Li6LaAs3 (P6_3mc); r²SCAN; energy of formation -1.01 eV/atom